Task: estimate the HISS result for Ga on Si's site near the interface of Si3N4 on the polar faces of Al0.25Ga0.75N (2.8 Å into the amorphous Si3N4 from interface 2, the N face, (000-1), of Al0.25Ga0.75N against Si3N4, at a site bonded to 4 N) (remark: one site in one model; shallow levels aren't counted).
Answer: thermodynamically stable charge state for E<sub>F</sub> at the Al<sub>0.25</sub>Ga<sub>0.75</sub>N valence band maximum 1 e and favored charge state under n-type-limit conditions, E<sub>F</sub> = E<sub>C</sub> of Al<sub>0.25</sub>Ga<sub>0.75</sub>N -1 e

Task: estimate the HISS result for an Al vacancy in the near-interface region of SiO<sub>2</sub> on polar-face Al<sub>0.25</sub>Ga<sub>0.75</sub>N (5.9 Å deep in Al<sub>0.25</sub>Ga<sub>0.75</sub>N, measured from interface 1 (metal-polar (0001) face of Al<sub>0.25</sub>Ga<sub>0.75</sub>N against SiO<sub>2</sub>), 4 N neighbours) (remark: one site in one model; shallow levels aren't counted; the defect moves or rebonds away from this site; includes a wider rearrangement of the stack; a broken-symmetry spin state).
Answer: thermodynamically stable charge state for E<sub>F</sub> at the Al<sub>0.25</sub>Ga<sub>0.75</sub>N valence band maximum 4 e and favored charge state under n-type-limit conditions, E<sub>F</sub> = E<sub>C</sub> of Al<sub>0.25</sub>Ga<sub>0.75</sub>N -3 e